1. Ni5Si2 (Cccm), (110) surface, 10.0 Å slab: r2SCAN+rVV10 work function 4.88 eV
2. Mg2RuSn (P6_3/mmc), (0001) surface, 8.6 Å slab: r²SCAN work function 3.21 eV
3. Rh3Cu4 (I4/mmm), (110) surface, 3.8 Å slab: LDA work function 5.22 eV
4. MgIr8 (I4/mmm), (110) surface, 11.5 Å slab: HSE work function 5.45 eV